{"compound": "α-cristobalite SiO2(101) slab bearing 4.9 single silanols (≡Si-OH) per square nanometer of surface", "system": "band of the Si-H stretch of SiH2 bonded to N and O (2 modes per cell) at the reacting site after the step O-SiMe3* + SiH2(NEt2)2 → O-SiH2(NEt2)* + SiMe3(NEt2) (earlier: SiMe3(NMe2) binds at O-H and loses NMe2 as HNMe2), 1.6 nm² surface cell", "method": "rev-vdW-DF2", "remark": "the product may have lower forms", "average length of the stretching bonds [Å]": 1.492}
{"compound": "Au monomer on Re(0001)", "method": "transition-state theory on RPBE with r²SCAN+rVV10's prefactor", "remark": "the same calculation in r2SCAN+rVV10 missed its lab check on barriers", "hop frequency per pathway in the easiest direction at 25 °C [s⁻¹]": 1.3e+09, "hop frequency per pathway in the easiest direction at 100 °C [s⁻¹]": 5.3e+09, "hop frequency per pathway in the easiest direction at 250 °C [s⁻¹]": 2.7e+10, "hop frequency per pathway in the easiest direction at 400 °C [s⁻¹]": 6.5e+10}
{"compound": "a-InGaZnO (In:Ga:Zn = 5:1:3)", "system": "O atom (neighbours In at 2.06 Å (which has 4 O), In at 2.21 Å (6 O), In at 2.24 Å (5 O), In at 2.25 Å (6 O); 2.52 Å from the defect) at an O vacancy (charge +2; the missing O was bonded to 3 In and 1 Zn; nearest metals Zn at 2.2 Å, In at 2.4 Å, In at 2.5 Å, In at 2.6 Å and In at 3.0 Å)", "method": "LAK ΔSCF on r²SCAN geometries", "remark": "not checked against measurements; a learned potential made the glass; without the cell's charged background, about 0.2 eV higher per unit of positive charge", "EB(O 1s) − ⟨EB(O 1s, defect-free film)⟩ [eV]": 0.28}
{"compound": "H_i near the SiO2/Al0.25Ga0.75N interface, both polar faces of Al0.25Ga0.75N", "system": "4.8 Å into the Al0.25Ga0.75N from interface 2, the N face, (000-1), of Al0.25Ga0.75N against SiO2, bonded to 1 N at charge +1, bonded to 3 Al at charge -1, Fermi level at the VBM of Al0.25Ga0.75N, against H2 molecules", "method": "r²SCAN", "remark": "one site in one model; not checked against measurements", "formation energy, charge state +1 [eV]": -0.30, "formation energy, charge state 0 [eV]": 2.79, "formation energy, charge state -1 [eV]": 3.98}
{"compound": "reaction CuCl* → Cu* + Cl* on Al/Cu-terminated η2-CuAl(001) (axes b < c < a)", "method": "r²SCAN+rVV10//rev-vdW-DF2", "remark": "this method puts whole depositions too far uphill", "reaction energy at infinite separation of the adsorbed species [eV]": 0.41}
{"compound": "Al2Sc", "space_group": "Fd-3m", "system": "suspended (100)-oriented film, 1.07 nm in thickness,, N = 11 layers, Al-terminated both sides, T = 300 K, current along the poorer-conducting in-plane <110> axis", "method": "PBEsol on rescaled r²SCAN geometries", "remark": "not checked against measurements", "ballistic conductance per width G/W at -0.2 eV relative to the Fermi level [G₀/nm]": 4.74, "ballistic conductance per width G/W at -0.1 eV relative to the Fermi level [G₀/nm]": 5.11, "ballistic conductance per width G/W at +0.1 eV relative to the Fermi level [G₀/nm]": 5.39, "ballistic conductance per width G/W at +0.2 eV relative to the Fermi level [G₀/nm]": 5.88}
{"compound": "otherwise H-covered Si(110)", "system": "band of the bend of SiH bonded to three Si (2 modes per cell) beside the reacting site before the step SnH4(g) → SnH3* + H* (at two bonded surface atoms (bare Si and bare Si)), 1.3 nm² cell", "method": "r²SCAN+rVV10", "position of the band's lowest-lying mode in the harmonic approximation [cm^-1]": 619, "highest harmonic normal-mode frequency within the band [cm^-1]": 632}
{"compound": "two-layer MgI2 slab with parallel orientation and AbC-AbC stacking order", "system": "stacking order: bottom → top, anions: uppercase", "method": "rev-vdW-DF2", "remark": "not checked against measurements", "vacuum-aligned VBM (upper-side vacuum) [eV]": -6.530, "CBM energy referenced to the top-surface vacuum level [eV]": -2.966}